Computed values

crystal, case, theory, remark, result
bare W(110), "reaction C5H5* → C5H4* + H* (ligand's decomposition on a metal; following CpH → C5H5* + H), 1.13 nm² cell", r2SCAN+rVV10, -, "Bader net atomic charge on the reacting H atom, transition state -0.12 e"
TiN(111) with a full monolayer of NH in the next-layer N positions, "reaction N-H* + Sn(NMe2)4 → N-Sn(NMe2)3* + HNMe2 (first ligand exchange), periodic surface cell, 0.93 nm²", r2SCAN+rVV10, a structure isn't fully relaxed; the saddle covers only part of the step, "Bader net atomic charge on the reacting H atom, transition state 0.50 e; Bader net atomic charge on the reacting Sn atom, transition state 1.86 e"